Within rev-vdW-DF2//r²SCAN+rVV10, an inhibitor layer of CF3C2H4SH (bound by CF3C2H4SH + OH* → C3H4SF3* + H2O) on a-SiO2 slab with 4.1 surface OH per nm² (1.45 nm² cell) (remark: r2SCAN+rVV10 missed its lab check on layers' densities and losses; one patch of a glass that a learned potential made; the full layer is unfavourable at 200 °C and 100 Pa; the slab has a lower form; this layer may not form) is found to have a saturation coverage, until sites run out or further molecules gain over 0.6 eV less than the first of 3.4 molecules per nm². An inhibitor layer of butylphosphonic acid (bound by BuPO3H2 → PC4H10O3* + ½ H2) on bare W(110) surface (1.48 nm² cell) was studied in r²SCAN+rVV10 (remark: this method missed its lab check on layers' densities and losses; its electronic state is in doubt), where its saturation coverage, until sites run out or further molecules gain over 2.0 eV less than the first equals 5.4 molecules per nm². Within optB88-vdW//r²SCAN+rVV10, an inhibitor layer of butanethiol (bound by BuSH + OH* → C4H9S* + H2O) on a-Ta2O5 slab with 4.7 surface OH per nm² (1.27 nm² cell) (remark: r2SCAN+rVV10 missed its lab check on layers' densities and losses; one patch of a glass that a learned potential made; the full layer is unfavourable at 200 °C and 100 Pa; the slab has a lower form) is found to have a saturation coverage, until sites run out or further molecules gain over 0.6 eV less than the first of 3.1 molecules per nm². An inhibitor layer of octylphosphonic acid (bound by OctPO3H2 → OctPO3H2*) on amorphous Al2O3 with 7.2 OH per nm² (1.11 nm² cell) was studied in rev-vdW-DF2//r²SCAN+rVV10 (remark: r2SCAN+rVV10 missed its lab check on layers' densities and losses; one patch of a glass that a learned potential made; some protons have moved; the slab has a lower form), where its saturation coverage, until sites run out or further molecules gain over 0.8 eV less than the first equals 4.5 molecules per nm².